Simulation summary

Compound; Case; Functional; Remark; Result
bare W(110); "reaction Hf(NMe2)4 → C8H23HfN4* + H* (by C-H scission; Hf(NMe2)4 = tetrakis(dimethylamido)hafnium) at a full inhibitor layer of benzenethiol (bound by PhSH → C6H5S* + ½ H2; 2.0 per nm²), less one molecule per cell,, 1.48 nm² cell, gas at 10 Pa"; transition-state theory on optB88-vdW//r²SCAN+rVV10; "not checked against measurements; with estimated vibrations"; "Arrhenius activation energy for reaction from the adsorbed state (250 °C) 0.57 eV; log10 of the rate constant from the adsorbed state in s⁻¹ at 250 °C 7.6; log10(k_−1/s⁻¹) for the reverse step at 250 °C 6.1; log10 of the reactive uptake coefficient at 250 °C 0.0"
amorphous HfO2 with 6.7 OH per nm², carrying the product of Ru(tmm)(CO)3 → Ru(tmm)(CO)2* + CO; reaction Ru(tmm)(CO)2* + H2 → RuH(CO)2(tmm·H)* (and then RuC6H8O2 leaves to the gas), 1.19 nm² slab cell, gas phase at 10 Pa; transition-state theory on rev-vdW-DF2//r²SCAN+rVV10; "not checked against measurements; one patch of a glass that a learned potential made"; log10 of the rate constant from the adsorbed state in s⁻¹ at 250 °C 5.1
hydroxylated hexagonal La₂O₃(0001) (10.0 OH/nm²); "reaction [C6H6N]* + MoCl5 → Cl* + [C6H6N]MoCl4 at a full inhibitor layer of aniline (bound by aniline + OH* → C6H6N* + H2O; 3.3 per nm²), A = 1.20 nm² per cell"; optB88-vdW//r²SCAN+rVV10; "not checked against measurements; other bonds change too; the slab has a lower form; the surface has many forms, and lower ones may exist"; "energy change of reaction from isolated reactants to adsorbed products -3.14 eV; reaction energy from the separated reactants to the separated products -1.78 eV"
bare cubic TaN(100), distorted; reaction aniline → C6H6N* + H* (by C-H scission, on the surface's metal atoms), 1.54 nm² slab cell, gas phase at 10 Pa; transition-state theory on r²SCAN+rVV10; "this method missed its lab check on sticking probabilities; a structure isn't fully relaxed; assumes that the H is carried off; its electronic state is in doubt; the ideal slab's distortion is peculiar to this cell"; "log10(r_net / s⁻¹) per site at 150 °C, competing reactions neglected -1.1; log10(r_net / s⁻¹) per site at 250 °C, competing reactions neglected 1.7; log10(r_net / s⁻¹) per site at 350 °C, competing reactions neglected 3.5; log10(r_net / s⁻¹) per site at 450 °C, competing reactions neglected 4.2"
OH-terminated amorphous SiO₂ (4.1 OH nm⁻²); "reaction O-H* + Ru(tmm)(CO)3 → O-Ru(CO)3(tmm·H)* (Ru(tmm)(CO)3 = tricarbonyl(trimethylenemethane)ruthenium) at a full inhibitor layer of (dimethylamino)dimethyl(3,3,3-trifluoropropyl)silane (bound by SiMe2(C2H4CF3)(NMe2) + H* → SiC5H10F3* + C2H7N; 2.1 per nm²), less one molecule per cell,, 1.45 nm² slab cell, gas phase at 10 Pa"; transition-state theory on HSE06-D3(BJ)//r²SCAN+rVV10; "not checked against measurements; one patch of a glass that a learned potential made; the slab has a lower form; with estimated vibrations"; "Arrhenius activation energy for reaction from the adsorbed state (250 °C) 1.36 eV; log10 of the rate constant from the adsorbed state in s⁻¹ at 250 °C -1.0; log10(k_−1/s⁻¹) for the reverse step at 250 °C 1.6; lg(r_f / s⁻¹) per site, reverse reaction excluded, T = 250 °C -8.2"
Cu2O(100) with 5.6 bridging OH per nm² (a model of copper's native oxide), carrying the product of CoCp(CO)2 → C7H4CoO2* + H* (by C-H scission); reaction Co(CO)2(C5H4)* + H2 → Co(CO)(C5H4)(H2)* + CO (with the co-reactant's H-H bond parted), 1.43 nm² cell, gas at 10 Pa; transition-state theory on HSE06-D3(BJ)//r²SCAN+rVV10; "not checked against measurements; the precursor's own reaction is doubtful; with estimated vibrations"; "Arrhenius activation energy of the gaseous product's desorption step, 250 °C 0.18 eV; log10 of the rate coefficient for desorption of the gaseous product in s⁻¹ at 250 °C 12.4"
hydrogen-terminated 4H-SiC(0001) surface with one H bonded to each topmost Si; reaction Mo(PhEt)2 → Mo(PhEt)* + PhEt (Mo(PhEt)2 = bis(ethylbenzene)molybdenum), A = 0.98 nm² per cell; optB88-vdW//r²SCAN+rVV10; "not checked against measurements; a structure isn't fully relaxed; on the hexagonally stacked one of this polytype's two terraces"; reaction energy from the separated reactants to the separated products 0.40 eV
bare (110) face of molybdenum; "reaction MoF6 → MoF6* (between the inhibitors) at a full inhibitor layer of butanal (bound by butanal → C4H7O* + ½ H2; 5.9 per nm²), less one molecule per cell,, A = 1.54 nm² per cell"; rev-vdW-DF2//r²SCAN+rVV10; "not checked against measurements; the top may be a constrained point on the way into the layer"; transition-state level, with the zero of energy at the separated reactants -0.77 eV
bare (0001) face of cobalt; reaction Mo(NtBu)2(NMe2)2 → Mo(NtBu)(NMe2)2* + NtBu* (Mo(NtBu)2(NMe2)2 = bis(tert-butylimido)bis(dimethylamido)molybdenum), A = 1.47 nm² per cell; r²SCAN+rVV10; -; "Mo–N separation at the saddle point for the bond that breaks 2.73 Å; TS imaginary frequency (lower bound) 97 cm-1; ZPE contribution to the energy of the transition state measured from the separated reactants -0.02 eV"
amorphous Si₃N₄ film surface with NH₂ and NH site densities of 4.3 and 4.3 nm⁻², respectively; "reaction [C6H5O]* + MoCl5 → Cl* + [C6H5O]MoCl4 at a full inhibitor layer of phenol (bound by phenol → C6H5O* + H*; 1.7 per nm²), less one molecule per cell,, A = 1.16 nm² per cell"; rev-vdW-DF2//r²SCAN+rVV10; "not checked against measurements; from a constrained structure, not a true saddle; its edge-sharing tetrahedra may be unusually reactive; one patch of a glass that a learned potential made; the slab has a lower form"; transition-state level, with the zero of energy at the separated reactants 0.80 eV
OH-terminated wz-CoO(0001), 5.7 bridge-bonded OH per nm², a model for cobalt's native oxide; "reaction C4H12NSi* + H2 → C4H13NSi + H* at a full inhibitor layer of bis(dimethylamino)dimethylsilane (bound by SiMe2(NMe2)2 + H* → SiC4H12N* + C2H7N; 2.8 per nm²), 1.40 nm² slab cell, gas phase at 10 Pa"; transition-state theory on rev-vdW-DF2//r²SCAN+rVV10; "r2SCAN+rVV10 missed its lab check on layers' densities and losses; a higher saddle may lie on the way; this method nearly closes the oxide's gap; with estimated vibrations"; "log10(r_net / s⁻¹) per site at 150 °C, competing reactions neglected -22.8; log10(r_net / s⁻¹) per site at 250 °C, competing reactions neglected -17.9; log10(r_net / s⁻¹) per site at 350 °C, competing reactions neglected -14.6; log10(r_net / s⁻¹) per site at 450 °C, competing reactions neglected -12.2"
bare (111) face of copper; "reaction C8H20NSi* + H2 → SiMe2(nBu)(NMe2) + H* at a full inhibitor layer of butyl(dimethylamino)dimethylsilane (bound by SiMe2(nBu)(NMe2) → SiC8H20N* + ½ H2; 1.3 per nm²), A = 1.48 nm² per cell"; RPBE//r²SCAN+rVV10; r2SCAN+rVV10 missed its lab check on layers' densities and losses; "activation barrier from the adsorbed state 0.85 eV; transition-state level, with the zero of energy at the separated reactants 0.88 eV; largest local barrier along the path, from an on-path minimum 0.94 eV; energy change of reaction from isolated reactants to adsorbed products -1.16 eV; reaction energy from the separated reactants to the separated products -2.06 eV; ΔE_des (gaseous product) -0.90 eV"
clean TiN(100); "trimethylindium adsorbed on a full inhibitor layer of butanethiol (bound by BuSH → C4H9S* + ½ H2; 5.6 per nm²), A = 1.78 nm² per cell"; r²SCAN+rVV10; "not checked against measurements; its electronic state is in doubt; the reference layer relaxed to a lower form"; ΔE_ads for the molecularly adsorbed state (negative = stable) -0.42 eV
bare (0001) face of ruthenium; "reaction Hf(OtBu)4 → C16H35HfO4* + H* (by C-H scission; Hf(OtBu)4 = tetrakis(tert-butoxo)hafnium) at a full inhibitor layer of (dimethylamino)trimethylsilane (bound by SiMe3(NMe2) → SiC5H14N* + ½ H2; 1.9 per nm²), 1.57 nm² slab cell, gas phase at 10 Pa"; transition-state theory on r²SCAN+rVV10; "not checked against measurements; an unconfirmed saddle; the inhibitors move aside, over an unknown barrier; with estimated vibrations"; "Arrhenius activation energy for reaction from the adsorbed state (250 °C) 1.03 eV; log10 of the rate constant from the adsorbed state in s⁻¹ at 250 °C 1.4"
bare (111) face of rhodium; "MoO2Cl2 adsorbed on a full inhibitor layer of aniline (bound by aniline → C6H6N* + ½ H2; 3.0 per nm²), less one molecule per cell,, 0.99 nm² slab cell, gas phase at 10 Pa"; transition-state theory on optB88-vdW//r²SCAN+rVV10; "not checked against measurements; its electronic state is in doubt; r2SCAN+rVV10's magnetism here may be an artefact; with estimated vibrations"; log10(equilibrium coverage) of the molecularly adsorbed species at 400 °C, as a fraction of sites and with reactions neglected 0.0
amorphous MoO₃ slab with a surface OH density of 4.1 per nm², modeling the native oxide on molybdenum; "reaction O-H* + MoO2Cl2 → O-MoO2Cl* + HCl at a full inhibitor layer of ethanol (bound by EtOH + OH* → C2H5O* + H2O; 3.4 per nm²), 1.46 nm² slab cell, gas phase at 10 Pa"; transition-state theory on ωB97M-V//r²SCAN+rVV10; "not checked against measurements; from a constrained structure, not a true saddle; one patch of a glass that a learned potential made; the separated products may be too high; with estimated vibrations"; "log10(r_net / s⁻¹) per site at 250 °C, competing reactions neglected -4.6; log10(r_net / s⁻¹) per site at 400 °C, competing reactions neglected -3.8; log10(r_net / s⁻¹) per site at 550 °C, competing reactions neglected -3.3"
amorphous Ta₂O₅ with 4.7 OH per square nanometre, following O-H* + MoOCl₄ → O-MoOCl₃* + HCl; reaction MoOCl3* + H2 → MoHCl3(OH)*, A = 1.27 nm² per cell; optB88-vdW//r²SCAN+rVV10; "not checked against measurements; one patch of a glass that a learned potential made; the precursor's own reaction is doubtful; the slab has a lower form"; "activation barrier from the adsorbed state 2.00 eV; transition-state level, with the zero of energy at the separated reactants 1.90 eV; reaction energy to the adsorbed products relative to the separated reactants (annealed surface) 0.70 eV"
hydroxylated monoclinic ZrO2(-111), with 4.5 bridging OH per nm², carrying the product of Ru(C6H6)(chd) → Ru(C6H6)* + chd; reaction Ru(C6H6)* + H2 → RuH(C6H6·H)*, 1.33 nm² slab cell, gas phase at 10 Pa; transition-state theory on r²SCAN+rVV10; "not checked against measurements; a lower path may exist; the path runs on past a lower product; with estimated vibrations"; log10(k_−1/s⁻¹) for the reverse step at 250 °C 10.0
disordered RuO₂/Ru(0001) with 3.8 OH nm⁻², a stand-in for ruthenium's native oxide; "reaction O-H* + Ru(EtCp)2 → O-Ru(EtCp)* + EtCpH (Ru(EtCp)2 = bis(ethylcyclopentadienyl)ruthenium) at a full inhibitor layer of butylphosphonic acid (bound by BuPO3H2 + OH* → PC4H10O3* + H2O; 3.8 per nm²), less one molecule per cell,, 1.57 nm² slab cell, gas phase at 10 Pa"; transition-state theory on optB88-vdW//r²SCAN+rVV10; "not checked against measurements; from a constrained structure, not a true saddle; its electronic state is in doubt; one patch of a glass that a learned potential made; the reference layer relaxed to a lower form; with estimated vibrations"; log10 of the rate constant from the adsorbed state in s⁻¹ at 250 °C -38.0
OH-terminated amorphous TiO₂ (4.1 OH nm⁻²); "reaction HfCl4 → HfCl4* (between the inhibitors) at a full inhibitor layer of trimethoxy(propyl)silane (bound by Si(nPr)(OMe)3 + H* → SiC5H13O2* + CH4O; 2.0 per nm²), 1.46 nm² slab cell, gas phase at 10 Pa"; transition-state theory on HSE06-D3(BJ)//r²SCAN+rVV10; "not checked against measurements; from a constrained structure, not a true saddle; one patch of a glass that a learned potential made; the product can fall back, so it assumes a further step that takes 1 s; the top may be a constrained point on the way into the layer; with estimated vibrations"; log10(r_net / s⁻¹) per site at 350 °C, competing reactions neglected 3.4
OH-terminated amorphous Al₂O₃ (7.2 OH nm⁻²); "reaction GaCl3 → GaCl2* + Cl* at a full inhibitor layer of aniline (bound by aniline + OH* → C6H6N* + H2O; 4.5 per nm²), A = 1.11 nm² per cell"; ωB97M-V//r²SCAN+rVV10; "not checked against measurements; one patch of a glass that a learned potential made; the slab has a lower form"; "transition-state level, with the zero of energy at the separated reactants 0.14 eV; activation barrier from the adsorbed state 0.71 eV; ΔE‡ shift of the TS level by the inhibitor (inhibited − uninhibited, best site on each) 2.03 eV"
clean Ge(100)-p(2×2) with buckled dimers; reaction Si2H6 → SiH3* + SiH3*, A = 1.28 nm² per cell; rev-vdW-DF2//r²SCAN+rVV10; not checked against measurements; energy change of reaction from isolated reactants to adsorbed products -1.42 eV
CoSi₂(111) (bare, Si-Co-Si termination); reaction MoCl5 → MoCl4* + Cl*, 1.10 nm² slab cell, gas phase at 10 Pa; transition-state theory on rev-vdW-DF2//r²SCAN+rVV10; "this method missed its lab check on sticking probabilities; a lower, reacted state exists"; "Arrhenius activation energy for reaction from the adsorbed state (250 °C) 0.06 eV; log10 of the rate constant from the adsorbed state in s⁻¹ at 250 °C 11.9; log10(k_−1/s⁻¹) for the reverse step at 250 °C 10.0; lg(r_f / s⁻¹) per site, reverse reaction excluded, T = 250 °C 4.1"
bare C54-TiSi2(001); "reaction Ru(EtCp)(dmpd) → C14H19Ru* + H* (by C-H scission; Ru(EtCp)(dmpd) = (2,4-dimethylpentadienyl)(ethylcyclopentadienyl)ruthenium), 1.57 nm² cell"; RPBE//r²SCAN+rVV10; "not checked against measurements; other bonds change too; the slab has a lower form"; reaction energy to the adsorbed products relative to the separated reactants (annealed surface) -0.87 eV
Si0.5Ge0.5(100)-(2×1), with one Cl on each dimer atom; (tert-butyl)phosphine adsorbed, 1.22 nm² cell, gas at 10 Pa; transition-state theory on ωB97M-V//r²SCAN+rVV10; "not checked against measurements; a lower, reacted state exists; one random arrangement of the alloy"; log10(equilibrium coverage) of the molecularly adsorbed species at 250 °C, as a fraction of sites and with reactions neglected -11.3